DFT results

monoclinic HfO₂, Si at the Hf position adjacent to W at the Hf position (Si_{Hf}–W_{Hf}), net spin moment: 1 μB for charge +1, 2 μB for charge 0, metastable defect configuration for charge +1 by DFT-HSE06 (remark: the host also self-traps holes; such energies were too low in their lab check) -> vertical emission energy for radiative capture of a hole by the defect in charge state 0 2.44 eV, vertical optical ionization energy, hole to the valence band, initial charge state +1 4.28 eV
α-Al2O3 (R-3c), Ta on Al's site, net spin 1 μB at charge +1 and 2 μB at charge 0 by DD-r²SCAN (remark: such values missed their lab check) -> vertical photoluminescence energy for electron capture at charge +1 2.44 eV, vertical optical transition energy for electron ionization at q = 0 4.91 eV, vertical emission energy for radiative capture of a hole by the defect in charge state 0 5.24 eV, vertical optical ionization energy, hole to the valence band, initial charge state +1 7.71 eV